Computed values

Task: estimate the r2SCAN meta-GGA result for Sr2Pt3CuGe4 (#115).
Answer: Ge 4p electron count per atom (filled states) 3.1 and occupied Ge 4p band centre relative to EF -3.43 eV

Q: What does r2SCAN+rVV10 give for CsCrTe2 (#160)?
A: The shortest Cr–Te distance is 2.79 Å and the shortest Cs–Te distance is 3.72 Å.

Task: estimate the r2SCAN+rVV10 result for Cs2NaAmI6 (Fm-3m).
Answer: effective mass of electrons 2.50 mₑ

Task: estimate the r2SCAN+rVV10 result for Rb2Pd2NpSe4 (#12).
Answer: Pd 4d PDOS at EF (states/eV/Pd atom) 0.73, Np 6d PDOS at EF (states/eV/Np atom) 0.060, Np 5f PDOS at EF (states/eV/Np atom) 0.40 and Se 4p PDOS at EF (states/eV/Se atom) 0.39

Q: What does r2SCAN meta-GGA give for SrZn3Ge2 (C2/m)?
A: The reflectance at 450 nm is 58 %, the reflectance at 550 nm is 56 %, the reflectance at 633 nm is 54 % and the reflectance at 650 nm is 53 %.

Task: estimate the r2SCAN meta-GGA result for NbNi14Zn (P4/mmm).
Answer: V/N 11 Å³ per atom

Q: What does r2SCAN meta-GGA give for BaY3F11 (#2)?
A: The V/N is 14 Å³ per atom.

Q: What does r2SCAN+rVV10 give for Rb2CdPuS4 (#10)?
A: The me* along b is 3.0 mₑ, the effective mass mn* for electrons 11° away from the a axis is 3.7 mₑ and the effective mass of electrons at an angle of 11° to the normal of the ab plane is 16 mₑ.